* a free-standing (100) film of 8 cation layers cut from tetragonal (P42/nmc) Hf0.5Zr0.5O2, indexed on a 3.6 × 3.6 × 5.2 Å cell, Hf and Zr in alternate planes, with 4 H2O taken up on each face per 37 Å² cell: one-shot HSE06 on r2SCAN+rVV10 orbitals and geometries (remark: the same calculation in r2SCAN+rVV10 missed its lab check; the bare film is only metastable; it may have no barrier to the lower form; only metastable) ΔE per adsorbed H2O with respect to the clean film (negative when adsorption is favored) -1.116 eV